At the DFT-r2SCAN level, Li2Mg2HfO5 [C2/m] shows a modulus of rigidity of 97 GPa and a Young's modulus of 233 GPa. At the HSE06+D3 level, (NH4)8(BrO4)(IO4)7 [C2] shows a total magnetic moment per atom of 0.0 μ_B/atom. According to DFT-r2SCAN, ScHf8N11 [Cm] has a volume per atom of 12 Å^3/atom. At the DFT-r2SCAN level, InSnBr3 [Pnma] shows an incompressibility of 19 GPa. According to r2SCAN+U, α-Fe2SiO4 has an E_f of -2.2 eV per atom. Experimentally, it has a formation enthalpy of -1471.1 kJ/mol (298 K). At the r2SCAN+rVV10 level, K16Cd8OTe15 [P-1] shows a total magnetic moment per atom of 0.0 μ_B/atom. According to RPBE, the NdCuZn (101) surface [Pnma] has a ΔE_N (RPBE) of -0.77 eV. At the derived from HSE06, and from the study of doping limits (r2SCAN, against HSE06's band edges) level, Zn2PI [I-42d] shows a separation of the n-type and p-type Fermi-level pinning energies of 1.29 eV.